First-principles data

ScGeSi (Cmcm, No. 63) / r²SCAN / absorption cross section per unit volume of a small sphere in water from 400 to 700 nm 15 μm²/μm³ / absorption cross section per unit volume of a small sphere in water from 700 to 1350 nm 4.9 μm²/μm³
La2Mg3Cu2 (C2/m, No. 12) / r²SCAN / absorption cross section per unit volume of a small sphere in water from 400 to 700 nm 22 μm²/μm³ / absorption cross section per unit volume of a small sphere in water from 700 to 1350 nm 4.9 μm²/μm³
Y2MgAl (Fm-3m, No. 225) / r²SCAN / absorption cross section per unit volume of a small sphere in water from 400 to 700 nm 15 μm²/μm³ / absorption cross section per unit volume of a small sphere in water from 700 to 1350 nm 3.9 μm²/μm³
Ba2Pd4GeSb3 (P-4m2, No. 115) / r²SCAN / absorption cross section per unit volume of a small sphere in water from 400 to 700 nm 29 μm²/μm³ / absorption cross section per unit volume of a small sphere in water from 700 to 1350 nm 7.0 μm²/μm³
CaRh2Ga2 (P4/mbm, No. 127) / r²SCAN / absorption cross section per unit volume of a small sphere in water from 400 to 700 nm 17 μm²/μm³ / absorption cross section per unit volume of a small sphere in water from 700 to 1350 nm 5.7 μm²/μm³
ScCuZn3 (P21/m) / r²SCAN / absorption cross section per unit volume of a small sphere in water from 400 to 700 nm 16 μm²/μm³ / absorption cross section per unit volume of a small sphere in water from 700 to 1350 nm 4.6 μm²/μm³
CaPt2Si2 (I4/mmm, No. 139) / r²SCAN / absorption cross section per unit volume of a small sphere in water from 400 to 700 nm 24 μm²/μm³ / absorption cross section per unit volume of a small sphere in water from 700 to 1350 nm 3.8 μm²/μm³
Ti (titanium) (P63/mmc, No. 194) / r²SCAN / absorption cross section per unit volume of a small sphere in water from 400 to 700 nm 14 μm²/μm³ / absorption cross section per unit volume of a small sphere in water from 700 to 1350 nm 4.8 μm²/μm³